Simulation summary

Within HSE06 ΔSCF on r²SCAN+rVV10 geometries, a Sb atom (in C6H18Cl2GeSbSi2; bonded to Ge and 2 Si) of the adsorbed product of the step O-GeCl3* + Sb(SiMe3)3 → O-GeCl2(Sb(SiMe3)2)* + SiMe3Cl (earlier: GeCl4 binds at O-H and loses Cl as HCl) on SiO2(101) (α-cristobalite, single SiOH: 4.9 nm⁻²) (coverage 0.61 per nm²) (remark: its lab check passed, but had no case like this; its calibration, in a metal, may not carry over; the product may have lower forms; less sure, as electrons probably drifted into a level that the hole pulls down) is found to have a core-level Sb 3d5/2 binding energy (from the vacuum level of the adsorbate-free surface, calibrated to one measured line) of 533.94 eV.